Calculated properties

With DD-r2SCAN, we obtain for $\mathrm{In_{Hf}}$ in ferroelectric orthorhombic hafnia (net spin 1 μB at charge 0 and 0 μB at charge -1) (remark: the same atoms are lower as another defect; the host itself traps this carrier about as well) a transition level above valence band (0/-1) of 1.04 eV and a transition level below conduction band (0/-1) of 5.83 eV.

Calculations on the gas-phase reaction CpTa(CO)₄ + HBr → TaBr(CO)$_{4}$ + cyclopentadiene with ωB97M-V//ωB97X-D3(BJ) (remark: this method missed its lab check on transition metals' reaction enthalpies) yield a reaction enthalpy at 298 K of 90.4 kJ/mol, a Gibbs energy of reaction at 100 °C and 1 bar of 81.6 kJ/mol, a Gibbs energy of reaction at 200 °C and 1 bar of 79.2 kJ/mol, a Gibbs energy of reaction at 300 °C and 1 bar of 76.9 kJ/mol and a Gibbs energy of reaction at 400 °C and 1 bar of 74.7 kJ/mol.

Calculations on Mn substituting for Si at the coincidence interface of tetragonal WSi$_{2}$(110) with Si-terminated 3C-SiC(111) (one solute atom per 0.71 nm², matched at 4:9 surface cells, rotated by 0.2°, SiC strained by -1.7% and -2.5%) with r²SCAN (remark: this method missed its lab check; an idealized interface, with no sites tried inside the SiC; may not be fully relaxed) yield a Rice-Wang change in the work of separation per solute atom (negative if embrittling) (solute on the WSi2 fracture surface) of -0.47 eV and a change in the work of separation per area (solute on the WSi2 fracture surface) of -0.11 J/m².

With r2SCAN ΔSCF on HSE06 geometries, we obtain for a Ge atom (bonded to 3 Ge at 2.48 to 2.50 Å; 0.0 Å from the defect's centre; 0.5 Å into the Ge from the interface) at a Ge dangling bond (backed by three Ge) (charge -1; 0.5 Å into the Ge from the interface) in a stack of GeO$_{2}$/Ge(111) interface (remark: atoms' shifts narrowly missed their lab check; one small model of the interface) a core-level Ge 2p binding-energy shift (relative to the mean line inside the Ge without the defect) of -1.14 eV.

With HSE06, we obtain for the arsenic vacancy near the interface between Al$_{2}$O$_{3}$ and In-terminated InAs(001) (8.2 Å into the InAs from interface 2, the lower cation-terminated (001) face of InAs against Al2O3, at a site bonded to 4 In) (remark: one site in one model) a net spin moment (charge state -3) of 0.00 μB and a shortest distance across the vacancy, In-In (charge state -3) of 2.83 Å.

Calculations on one impact of a neutral 5 eV H atom on monolayer of WSe2 (incident along the normal, on a line that passes 0.51 Å from Se at the top and 1.48 Å from W 1.7 Å below the top, slab at 0 K, at the moment of the greatest force on the projectile) with PBEsol on r2SCAN geometries (remark: not checked against measurements; one trajectory, not a mean) yield a potential energy (relative to the slab at rest and the projectile far away) of 3.57 eV.

With PBEsol on r2SCAN+rVV10 geometries, we obtain for an orthorhombic (Pca2_1) ZrO$_{2}$(001) ferroelectric capacitor with Ti-terminated TiN(111) electrodes at zero bias (8 cation planes thick, rock-salt TiN strained to fit the film, abrupt single-domain model, polarization counted from cubic fluorite, with 1/2 N added for each outermost cation at its top interface, polarized toward the top interface) (remark: the same calculation in HSE06 missed its lab check) an electron barrier (interface that the polarization points away from) of 0.79 eV, an electron barrier (interface that the polarization points toward) of 0.42 eV, a hole barrier (interface that the polarization points away from) of 3.07 eV and a hole barrier (interface that the polarization points toward) of 3.43 eV.

With DD-RSH-CAM, we obtain for $\mathrm{Ag_{B}}$ in Al$_{7}$BN$_{8}$ (Cm, no. 8) (an ordered alloy) (remark: less sure for a partly filled d or f shell; a charge may not be stable; the carriers may be the host's own) a transition level above valence band (-2/-4) of 5.83 eV and a transition level below conduction band (-2/-4) of 0.06 eV.

Calculations on a C atom (in C2H5Zn; bonded to 3 H and C) of the adsorbed product of the step O-H* + ZnEt2 → O-ZnEt* + C2H6 on TiN(111) with a complete O monolayer at the would-be N positions and 1/3 ML of H bound to O (coverage 1.08 per nm²) with RPBE ΔSCF on r2SCAN+rVV10 geometries (remark: its lab check passed, but had no case like this; an idealized termination; the product may have lower forms; the hole is probably overscreened in this small cell) yield a core-level C 1s binding energy (from the Fermi level, calibrated to one measured line) of 285.64 eV.

Calculations on (CH3)2NNH2 adsorbed on Ir(111) precovered with 1.9 hfac per nm² (1.61 nm² cell, hfac: hexafluoroacetylacetonate) with rev-vdW-DF2 (remark: this method missed its lab check on clean surfaces; the clean surface's cell may differ in width) yield a change in adsorption energy from the clean surface (positive if weaker) of -0.35 eV.

With HSE06 on r2SCAN geometries, we obtain for an O atom (bonded to 1 Ga and 3 Zn; 3.01 Å from the defect) at an O vacancy holding one H (charge +1; as H on metal; the missing O was bonded to 1 Ga and 3 Zn; nearest metals Ga at 1.8 Å, Zn at 2.0 Å, Zn at 2.5 Å, Zn at 2.7 Å and Ga at 3.2 Å) in amorphous gallium zinc oxide with an atomic Ga:Zn ratio of 1:5 (remark: such values missed their lab check; a learned potential made the glass) a quadrupole coupling C_Q of ¹⁷O of 3.94 MHz.

With DD-PBE0 on HSE06 geometries, we obtain for Au on Ga's site in zinc-blende GaP (F-43m) (charge -1, spin 1/2, about Cs symmetry, nucleus: Ga with 4 P at 2.35 to 2.38 Å, 5.87 Å from the atom with the most spin, mean of 2 alike) a net spin on the atom (in its Voronoi cell) of 0.018 electrons.

With B3LYP-D4/C-PCM with no outer waters, we obtain for the aqueous [Ag(C$_{2}$H$_{8}$N$_{2}$)(OH)] complex (distorted T-shaped, singlet, ligand bound by 2 amine N; ligand, in any protonation state: ethylenediamine) a shortest bond length from Ag to the ligand's amine N of 2.197 Å, a longest bond length from Ag to the ligand's amine N of 2.678 Å and a bond length from Ag to hydroxide of 2.113 Å.

Calculations on N(CH3)2 ligand loss, Al(N(CH3)2)Cl2* → AlCl2* + N(CH3)2*, on the Al/Ru-terminated (110) face of RuAl with optB88-vdW//rev-vdW-DF2 (remark: this method puts whole depositions too far uphill) yield a reaction energy (each species adsorbed separately) of 0.58 eV.

Calculations on a Zn atom (with a share of the trapped electrons; neighbours O at 1.92 and 2.06 Å; nearest metal Zn at 2.54 Å; 2.66 Å from the defect) at an O vacancy holding one H (charge -1; as H on metal; the missing O was bonded to 1 In and 3 Zn; nearest metals Zn at 2.2 Å, Zn at 2.2 Å, Zn at 2.2 Å, In at 2.3 Å and Zn at 2.7 Å) in amorphous indium zinc oxide with an atomic In:Zn ratio of 1:1 with HSE06 ΔSCF on r2SCAN geometries (remark: not checked against measurements; a learned potential made the glass; it may ionize in a larger cell; metals trap two of the electrons, and in HSE06 such forms are almost never as stable as charge +1; without the cell's charged background, about 0.2 eV higher per unit of positive charge) yield a core-level Zn 2p binding-energy shift (relative to its element's mean in the defect-free film) of 0.48 eV.

Calculations on an O atom (neighbours In at 2.05 Å (which has 5 O), In at 2.07 Å (6 O), In at 2.12 Å (5 O)) in amorphous In-Ga-Zn oxide (In:Ga:Zn = 10:1:1) (defect-free, quenched sample 5) with LAK ΔSCF on r2SCAN geometries (remark: not checked against measurements; a learned potential made the glass) yield a core-level O 1s binding-energy shift (relative to its element's mean in the defect-free film) of 0.20 eV.

Calculations on a Zn atom (bonded to 5 O; to 4 O without the defect; 3.58 Å from the defect) at an O vacancy holding two H (charge 0; as two H on metals; the missing O was bonded to 2 Ga and 1 Zn; nearest metals Ga at 1.7 Å, Zn at 1.8 Å, Ga at 2.1 Å, Ga at 3.0 Å and Ga at 3.3 Å) in amorphous gallium zinc oxide with an atomic Ga:Zn ratio of 2:1 with LAK on r2SCAN geometries (remark: such values missed their lab check; a learned potential made the glass) yield a quadrupole coupling C_Q of ⁶⁷Zn of 15.6 MHz.

Calculations on an O atom (of a hydroxyl; neighbours Ga at 1.89 Å (which has 5 O), Zn at 2.00 Å (4 O); H at 0.976 Å; 0.98 Å from the defect) at interstitial H (charge +1; as a hydroxyl; nearest metals Ga at 2.4 Å, Zn at 2.6 Å, Ga at 2.7 Å, Ga at 3.3 Å and In at 3.4 Å) in amorphous In-Ga-Zn oxide (In:Ga:Zn = 1:2:1) with LAK with a full core hole on r2SCAN geometries (remark: such values missed their lab check; a learned potential made the glass) yield a shift of the onset of the O K-edge absorption (relative to the same atom without the defect) of 2.41 eV and a shift of the centroid of the O K-edge absorption (relative to the same atom without the defect) of 1.01 eV.

Calculations on gaseous YCl2(OtBu) (name: (tert-butoxo)dichloroyttrium) with binary-encounter-Bethe (BEB) theory on Hartree-Fock orbitals with an ωB97M-V threshold (remark: not checked against measurements) yield an electron-impact ionization rate coefficient (Maxwellian electrons, kT = 2 eV) of 3.4e-16 m³/s, an electron-impact ionization rate coefficient (Maxwellian electrons, kT = 3 eV) of 3.4e-15 m³/s, an electron-impact ionization rate coefficient (Maxwellian electrons, kT = 5 eV) of 2.5e-14 m³/s and an electron-impact ionization rate coefficient (Maxwellian electrons, kT = 10 eV) of 1.4e-13 m³/s.

Calculations on gaseous SnCl3(hfac) (name: trichloro(hexafluoroacetylacetonato)tin) with ωB97M-V without VV10//ωB97X-D3(BJ) (remark: not checked against measurements) yield a mean static electronic polarizability of 22.5 Å³.

With ωB97M-V//r2SCAN+rVV10, we obtain for the reaction Al(Me2amd)* + F* + H(Me2amd)(g) → Al(Me2amd)2* + HF(g) (Me2amd = N,N'-dimethylacetamidinate) at a top Al atom (originally bonded to 3 F and 3 O) on fluorinated α-Al$_{2}$O$_{3}$(0001) with 10.2 F/nm² (in a rebuilt form of the surface, 1.37 nm² cell) (remark: not checked against measurements; the surface has many rebuilt forms, and lower ones may exist) a reaction energy of the ligand's uptake of -0.12 eV.

With PBE0-D3(BJ)//ωB97X-D3(BJ), we obtain for the gas-phase dissociative ionization e⁻ + In(NMe2)3 → In(NMe2)2 + NMe2⁺ (rearranged) + 2 e⁻ (remark: not checked against measurements) a thermochemical threshold energy at 0 K of 8.02 eV.

Calculations on interstitial Ni in amorphous SnO$_{2}$ (charge +3, mean over cells) with r2SCAN+rVV10 on r2SCAN geometries (remark: not checked against measurements; a learned potential made the glass; a saddle is unconfirmed; a lower path may be missing) yield a barrier to migrate 10 Å from its lowest site of 3.17 eV.

With r2SCAN + T-matrix and Boltzmann transport, we obtain for $\mathrm{Cd_{C}}$ in 4H-silicon carbide (P6$_{3}$mc, no. 186) (4H polytype, hexagonal (h) C site, neutral, 2 unpaired electrons, averaged over directions) (remark: this method missed its lab check; leaves out scattering by the defect's spin or reorientation; rough, as it's largely extrapolated to long waves) a lattice thermal conductivity at 300 K (1e21 defects/cm³) of 36.4 W/(m K).